{"compound": "Rh₃SnTa₁₂", "space_group": "No. 202", "method": "DFT (r2SCAN)", "crystal density [g/cc]": 15.49, "average nearest-neighbour interatomic distance [Å]": 2.649, "a-axis lattice constant [Å]": 10.37, "⟨d⟩ from the Sn site to its 12 NNs [Å]": 2.942}
{"compound": "VTa₇", "space_group": "No. 47", "method": "DFT (r2SCAN)", "crystal density [g/cc]": 15.58, "average nearest-neighbour interatomic distance [Å]": 2.791, "a-axis lattice constant [Å]": 3.268, "b lattice parameter [Å]": 4.646, "c-axis length [Å]": 9.247, "⟨d⟩ from the V site to its 8 NNs [Å]": 2.787}
{"compound": "SiN2", "space_group": "Pa-3", "system": "+2.4% biaxial strain in the (001) plane", "method": "hybrid DFT (HSE06)", "crystal density [g/cc]": 4.152, "average nearest-neighbour interatomic distance [Å]": 1.601, "shortest N–neighbor distance in the first coordination shell [Å]": 1.465, "maximum distance from N to its first-shell neighbors [Å]": 1.465, "εzz (z normal to the (001) plane) [%]": -0.834}
{"compound": "C₁₀H₁₈Br₂N₄Te₂Sn", "space_group": "No. 2", "method": "r²SCAN+D3(BJ)", "crystal density [g/cc]": 2.689, "average nearest-neighbour interatomic distance [Å]": 1.239, "a-axis lattice constant [Å]": 7.089, "b lattice parameter [Å]": 7.647, "c-axis length [Å]": 8.746, "average distance from the Te site to its first coordination shell [Å]": 2.074}
{"compound": "Rh3Co", "space_group": "Pm-3m", "system": "-1.5% uniaxial strain along [110]", "method": "DFT (PBEsol)", "crystal density [g/cc]": 11.93, "average nearest-neighbour interatomic distance [Å]": 2.593, "shortest Rh–neighbor distance in the first coordination shell [Å]": 2.593, "maximum distance from Rh to its first-shell neighbors [Å]": 2.634, "average lateral strain [%]": 0.374}
{"compound": "Cr₄LaSe₈", "space_group": "No. 166", "system": "spins alternating (10-10) planes", "method": "DFT (r2SCAN)", "crystal density [g/cc]": 5.142, "average nearest-neighbour interatomic distance [Å]": 2.550}
{"compound": "IrAuY₂", "space_group": "No. 225", "method": "DFT (PBEsol)", "crystal density [g/cc]": 11.34, "average nearest-neighbour interatomic distance [Å]": 2.999, "a-axis lattice constant [Å]": 6.926, "⟨d⟩ from the Ir site to its 8 NNs [Å]": 2.999}
{"compound": "Al₄CuAg₃", "space_group": "No. 47", "method": "DFT (r2SCAN)", "crystal density [g/cc]": 6.584, "average nearest-neighbour interatomic distance [Å]": 2.745, "a-axis lattice constant [Å]": 3.884, "b lattice parameter [Å]": 4.003, "c-axis length [Å]": 8.032, "⟨d⟩ from the Ag site to its 14 NNs [Å]": 2.971}